{"formula": "Sr2Ag2AsBi", "sg": "P3m1, no. 156", "xc": "PBEsol", "formation energy [eV per atom]": -0.67}
{"formula": "La4MgAgPb2", "sg": "P4/mmm, no. 123", "case": "m/n superlattice, m = 1, n = 1", "xc": "HSE06", "density of states within about 0.4 eV of the Fermi level [states/eV per atom]": 0.638}
{"formula": "Hf3Zr3FeSe2", "sg": "P31m", "case": "2 + 2 superlattice", "xc": "r²SCAN+rVV10", "volume [Å³ per atom]": 18.8}
{"formula": "LaSO", "sg": "Cmce", "xc": "LAK", "remark": "doubtful: it includes the strain energy of another functional's geometry", "formation energy [eV per atom]": -3.00}